First-principles data

Within LC-ωPBE-D3(BJ)/SMD//B3LYP-D4 with no outer waters, the aqueous conversion of [Fe(NH3)(OH)(H2O)3]⁺ (trigonal bipyramidal, quintet) to [Fe(NH3)(OH)(H2O)4]⁺ (octahedral, quintet) (balanced by liquid water) (remark: not checked against measurements) is found to have a ΔG° at 25 °C of 8.2 kJ mol⁻¹.

The reaction O-SiMe2(NMe2)* + MeOH → O-SiMe2(OMe)* + HNMe2 (co-reactant's ligand exchange; following O-H* + SiMe2(NMe2)2 → O-SiMe2(NMe2)* + HNMe2; the grafted Si is bonded to one O of the surface) on α-cristobalite SiO2(101) with 4.9 single silanols per nm² (1.63 nm² cell) was studied in transition-state theory on ωB97M-V//r2SCAN+rVV10 (remark: r2SCAN+rVV10 missed its lab check on barriers; a higher saddle may lie on the way), where its log10 k_ads→TS (k in s⁻¹) at 100 °C equals -2.4, its log10 k_ads→TS (k in s⁻¹) at 200 °C equals 0.7, its log10 k_ads→TS (k in s⁻¹) at 300 °C equals 2.8 and its log10 k_ads→TS (k in s⁻¹) at 400 °C equals 4.3.